Calculated properties

SiOCH model surface of methylated a-SiO<sub>2</sub> (2.8 Si-CH<sub>3</sub>/nm², 1.4 OH/nm²), reaction O-H* + HfCl4 → O-HfCl3* + HCl at a full inhibitor layer of bis(dimethylamino)dimethylsilane (bound by SiMe2(NMe2)2 + H* → SiC4H12N* + C2H7N; 0.7 per nm²), 1.45 nm² of surface per supercell / HSE06-D3(BJ)//r²SCAN+rVV10 (remark: not checked against measurements; one patch of a glass that a learned potential made; the slab may have a lower form) / transition-state energy (relative to the separated reactants): 0.11 eV / activation barrier (from the adsorbed state): 0.79 eV / shift of the transition-state energy by the inhibitor (inhibited less uninhibited surface, each at its best site): 0.50 eV / reaction energy (from the separated reactants to the adsorbed products): -0.20 eV / reaction energy (from the separated reactants to the separated products): 0.13 eV